DFT results

[DFT (PBEsol)] NaAuO2 [C2/m, no. 12]: average of the 2 shortest interatomic distances from the O site = 2.012 Å